When a Zn atom (bonded to 5 O; 3.58 Å from the defect) at an O vacancy (charge 0; the missing O was bonded to 4 Zn; nearest metals Zn at 1.6 Å, Zn at 1.7 Å, Zn at 1.9 Å, Zn at 2.4 Å and Zn at 3.1 Å) in a-GaZnO (Ga:Zn = 1:5) is calculated with r²SCAN (remark: such values missed their lab check; a learned potential made the glass), the C_Q(⁶⁷Zn) is 13.9 MHz and the asymmetry parameter of the nuclear quadrupole interaction is 0.23.
When a Zn atom (bonded to 4 O; 3.63 Å from the defect) at an O vacancy (charge +2; the missing O was bonded to 2 In and 2 Zn; nearest metals In at 2.2 Å, Zn at 2.5 Å, Zn at 2.5 Å, Zn at 2.9 Å and Zn at 3.2 Å) in amorphous In-Ga-Zn oxide (In:Ga:Zn = 5:1:6) is calculated with LAK on r2SCAN geometries (remark: such values missed their lab check; a learned potential made the glass; includes a lasting rearrangement of the glass), the C_Q(⁶⁷Zn) is -20.2 MHz.